DFT results

LAK with a full core hole on r2SCAN geometries gives an O atom (neighbours Ga at 1.84 Å (which has 4 O), Ga at 1.88 Å (5 O), Ga at 1.94 Å (4 O)) in a-Ga-Zn-O (cation ratio Ga:Zn = 5:1) (no defects, quench #1, broadening = 1 eV, energy calibrated to expt. ZnO peak) (remark: such values missed their lab check; a learned potential made the glass) a photon energy at which the O K-edge absorption cross section first reaches 0.25 Mb of 532.98 eV, an intensity-weighted mean energy of the O K-edge absorption (528–548 eV) of 538.87 eV, an energy position of peak 1 of 3 in the O K-edge X-ray absorption near-edge structure of 534.5 eV, an O K-edge NEXAFS peak energy (2nd peak out of 3) of 536.4 eV and an E_peak (O K-edge absorption, peak 3 of 3) of 539.3 eV.

DD-PBE0 on r2SCAN geometries predicts that an extra Co atom in amorphous TeO2 (mean over cells' lowest sites) (remark: not checked against measurements; a learned potential made the glass; charge or spin leaves the guest in some cells; an electronic state is unsure) has a (0/−) defect level above the top of the valence band of 3.34 eV.

DFT-HSE06 gives a defect pair of H at an interstitial site and substitutional Sc on the Al site in wurtzite AlN (M_tot = 0 μ_B at q = +1, M_tot = 1 μ_B at q = 0, metastable state at q = +1) (remark: one charge is never the lowest (negative U); such values missed their lab check) a ΔE_rel at q = +1, initial geometry q = 0 of 3.53 eV and a ΔE_rel at q = 0, initial geometry q = +1 of 1.45 eV.

PBE0-D3(BJ) on r2SCAN+rVV10 geometries gives the reaction La-O + CH3OH → La-OCH3 + H-O of one molecule with one La-O bond in La2Si2O7 glass (lowest value found among bonds of this type) (remark: barely checked against measurements; a learned potential made the glass; probably about 0.2 eV too low, to judge by coupled cluster on molecules; the search is unsure in glasses with a metal; the molecule may have easier ways to react) an energy of the transition state with respect to the separated reactants (free molecule and glass) of -0.55 eV.

transition-state theory on r2SCAN+rVV10 predicts that one He atom in MgSiO3 glass (at one cell's bottleneck, in a ring of 2 Mg, 3 Si and 5 O atoms, centred 1.75 Å from the nearest atom of the undisturbed glass, closest contact He to O 2.10 Å) (remark: not checked against measurements; a learned potential made the glass; uncertain by an order of magnitude or more; a real film may be far more permeable) has a base-10 logarithm of the gas permeability of that cell in mol/(m·s·Pa) at 25 °C in the dilute limit of -32.9, a base-10 logarithm of the gas permeability of that cell in mol/(m·s·Pa) at 200 °C in the dilute limit of -25.7, a base-10 logarithm of the gas permeability of that cell in mol/(m·s·Pa) at 400 °C in the dilute limit of -22.1 and a base-10 logarithm of the gas permeability of that cell in mol/(m·s·Pa) at 900 °C in the dilute limit of -18.4.

optB88-vdW//rev-vdW-DF2 gives HCO* → CH* + O* on the Al-terminated D0₂₃ ZrAl3(110) surface (remark: not checked against measurements) a ΔE of reaction with adsorbates at infinite separation of -2.07 eV.

DFT-HSE06 predicts that substitutional Os on the In site in zincblende InP (net magnetization 0 μB (q = +1), 1 μB (q = 0)) has a (+/0) defect level above the top of the valence band of 1.01 eV and a (+/0) defect level below the bottom of the conduction band of 0.34 eV.

LAK on r2SCAN geometries gives a Zn atom (bonded to 4 O; 3.19 Å from the defect) at an O vacancy (charge +2; the missing O was bonded to 3 In and 1 Zn; nearest metals In at 2.3 Å, In at 2.4 Å, In at 2.7 Å, Zn at 2.8 Å and Zn at 3.2 Å) in amorphous In-Zn oxide (In:Zn = 1:5) (remark: such values missed their lab check; a learned potential made the glass) a nuclear quadrupole coupling constant C_Q of ⁶⁷Zn of 24.8 MHz.

HSE06 on r2SCAN geometries gives an O atom (bonded to 2 Ga; 3.91 Å from the defect) at an O vacancy holding two H (charge +2; as one H on metal and a hydroxyl; the missing O was bonded to 3 Ga; nearest metals Ga at 1.8 Å, Ga at 2.1 Å, Ga at 2.1 Å, Ga at 3.1 Å and Ga at 3.6 Å) in a-In-Ga-O (cation ratio In:Ga = 1:5) (remark: such values missed their lab check; a learned potential made the glass) an oxygen-17 quadrupolar coupling C_Q of 5.50 MHz.

r2SCAN on r2SCAN+rVV10 geometries predicts that a C atom (bonded to H and 2 C, and to W of the surface; C-C 1.48 to 1.49 Å, C-surface W 2.22 Å) of intact adsorbed Mo(C6H6)2 on adsorbate-free W (110) facet (at a coverage of 0.88/nm²) (remark: partly dissociated, with a bond stretched by over 18%) has a ground-state Bader charge of C of -0.21 e, an atoms-in-molecules (AIM) charge on C with the core vacancy present and its charge counted of -1.17 e and an adsorbate Bader electron gain in the core-hole state (overstates charge transfer) of 0.89.

PW6B95-D3(BJ)//ωB97X-D3(BJ) predicts that the protolytic elimination of CH3CHCH2 from Rh(CH2CHCH2)(CO)2 + CH3SH to form Rh(CH3S)(CO)2 in the gas phase (remark: the same calculation in ωB97M-V missed its lab check on transition metals' reaction enthalpies) has a reaction enthalpy ΔHr (298 K) of 28.9 kJ mol⁻¹.

ωB97X-D3(BJ) gives gaseous Rh(CH2CHCH2)2(CH3CH2O) a permanent dipole moment of 3.45 D.

rev-vdW-DF2 predicts that the band of the umbrella of CH3 bonded to N (one mode per cell) at the reacting site after the step NMe2* → MeN=CH2* + H* (earlier: NMe2 is adsorbed alone) on bare Mo(110) (1.1 nm² cell) (remark: not checked against measurements; the product may have lower forms) has an absolute IR intensity A per cell (E-field perpendicular to the surface) of 0.1 km/mol.

r2SCAN molecular dynamics gives the recoil ejection of SiO from the surface of H-capped Si0.5Ge0.5(100)-(2×1) surface (one H per dimer atom) to which 13.1 O per nm² have been added (SiO kicked as a unit along the outward surface normal, shared ligands included, bound by 3 Si-O and 1 O-Si bonds, Si 4.83 Å below the topmost atom, 1.22 nm² supercell, T = 0 K, one 22.4 eV recoil trajectory) a sum of the sphere-projected local magnetic moments on the SiO at 5.53 fs of 0.00 Bohr magnetons, a sum of the sphere-projected local magnetic moments on the SiO at 11.58 fs of 0.00 Bohr magnetons, a sum of the sphere-projected local magnetic moments on the SiO at 18.76 fs of 0.34 Bohr magnetons, a sum of the sphere-projected local magnetic moments on the SiO at 28.63 fs of 0.18 Bohr magnetons, a sum of the sphere-projected local magnetic moments on the SiO at 38.99 fs of 0.05 Bohr magnetons and a sum of the sphere-projected local magnetic moments on the SiO at 50.54 fs of 0.06 Bohr magnetons.

LAK on r2SCAN geometries predicts that an O atom (of a hydroxyl; neighbours Zn at 1.96 Å (which has 4 O), Zn at 2.13 Å (5 O); H at 0.970 Å; 0.97 Å from the defect) at interstitial H (charge -1; as a hydroxyl; nearest metals Zn at 2.3 Å, Zn at 2.4 Å, Ga at 2.5 Å, Ga at 2.6 Å and Zn at 2.7 Å) in amorphous indium gallium zinc oxide with an atomic ratio of In:Ga:Zn = 2:3:1 (remark: such values missed their lab check; a learned potential made the glass; metals trap two of the electrons, and in HSE06 such forms are almost never as stable as charge +1) has an oxygen-17 quadrupolar coupling C_Q of -5.65 MHz and an EFG asymmetry parameter η of 0.64.

DFT-r2SCAN predicts that an O atom (bonded to 1 In and 2 Ga; 3.01 Å from the defect) at interstitial H (charge -1; as a hydroxyl; nearest metals Ga at 2.4 Å, In at 2.7 Å, In at 2.8 Å, Ga at 2.8 Å and In at 3.0 Å) in a-In-Ga-O (cation ratio In:Ga = 2:1) (remark: such values missed their lab check; a learned potential made the glass; it may ionize in a larger cell; metals trap two of the electrons, and in HSE06 such forms are almost never as stable as charge +1) has an oxygen-17 quadrupolar coupling C_Q of 5.13 MHz and an EFG asymmetry parameter η of 0.48.

PBEsol ΔSCF on r2SCAN+rVV10 geometries gives a C atom (in CH3; bonded to 3 H, and to C of the surface) of reacted InMe3 (split into C2H6In (on O) and C2H6 (with CH3 from the slab, with no bond to the surface)) on α-cristobalite SiO2(101) slab carrying 4.9 OCH3 per nm² of surface (at a coverage of 0.61/nm²) (remark: not checked against measurements; other products may be lower) a C 1s CLS (ref.: C bonded to 3 H and In in InMe3 gas) of 0.18 eV.

LAK on r2SCAN geometries predicts that F-43m ZnTe containing 2.8×10²⁰ cm⁻³ of Sb_Te defects (1.56% of Te sites) (ordered neutral dopants, r2SCAN+rVV10 lattice parameters of the pristine host, spin-orbit coupling neglected) (remark: not checked against measurements; its carriers are neither clearly free nor bound; the valence band edge is ill-defined) has a shift caused by doping in the lowest of the levels split from the top of the valence band of -0.234 eV, a spectral weight of the lowest VBM-derived level of 21 %, a doping-induced shift of the second-lowest sublevel of the split valence band edge of 0.120 eV and a share of the valence-band-edge spectral weight in the second-lowest split level of 78 %.

DFT (LDA) gives polar orthorhombic (Pca21) ZrO2 with Lu on 6.25% of the cation sites and compensating vacancies on 1.56% of the O sites ((001) film at 0% biaxial strain, one quasi-random Zr30Lu2O63 cell, uniform polarization reversal with oxygen crossing the cation planes, through Pbcm) (remark: the same calculation in r2SCAN+rVV10 missed its lab check; real films switch at far lower fields) an intrinsic switching field from the maximum slope of the energy path, forward of 16.6 MV/cm and an intrinsic switching field from the maximum slope of the energy path, backward of 15.6 MV/cm.

r2SCAN+rVV10 gives the ligand transfer F* + SOCl2 → Cl* + SOFCl, which hands Cl to a top Hf atom (originally bonded to 6 F) on amorphous HfF4 (1.39 nm² cell) (remark: not checked against measurements; one site of one small amorphous model) a binding energy of the reactant on the surface before reaction (negative if bound) of -0.95 eV, an energy of reaction between the separated reactants and the separated products of 0.13 eV, a final-state energy before desorption, relative to the separated reactants of -0.35 eV and an energy of the desorbed gaseous product relative to its adsorbed state of 0.48 eV.

PW6B95-D3(BJ)//ωB97X-D3(BJ) predicts that the gas-phase protolysis Ti(N(CH3)2)2Cl2 + CH3OH → Ti(N(CH3)2)(CH3O)Cl2 + HN(CH3)2 (remark: the same calculation in ωB97M-V missed its lab check on transition metals' reaction enthalpies) has a reaction enthalpy ΔHr (298 K) of -55.9 kJ mol⁻¹.

DD-r2SCAN gives a defect pair of substitutional Al on the Si site and substitutional Al on the Si site in 4H-SiC (h-site Si next to h-site Si, N↑ − N↓ equivalent to 1 μB with defect charge -1 and 0 μB with defect charge -2) (remark: the pair isn't bound at some charges; from an extrapolated curve; such barriers missed their lab check, and real ones can be far lower) a hole capture barrier Eb (classical, CCD, initial charge state q = -2) of 0.56 eV.

r2SCAN+rVV10 predicts that the etch step (*N)(*O)2Si(NH2) + HF(g) → (*O)2SiF(NH2) + *NH (HF breaking the Si-N back bond, with a neighbouring group of the surface as the proton's relay) on amorphous Si2N2O with NH2, OH and NH surface densities of 1.7, 3.4 and 3.4 nm⁻², respectively (site: Si, initial bonds: O 1.63 Å, O 1.64 Å, N 1.71 Å, N 1.72 Å, bond broken: 1.72 Å, cell area: 1.18 nm²) (remark: one patch of a glass that a learned potential made; one site of one small amorphous model; the surface is metastable, as it has a lower form) has a theoretical initial thin-slab band gap including surface states of 4.44 eV.

DFT-r2SCAN predicts that a regular Si-Si bond with an additional Cl atom near the interface of SiO2 on Si(001) after nitridation of the SiO2 (depth in Si = 1.2 Å, relative to interface 1) (remark: one site in one model; shallow levels aren't counted) has a preferred charge state for a Fermi level at the Si valence-band edge of 1 e and a stable charge state at the Si CBM of -1 e.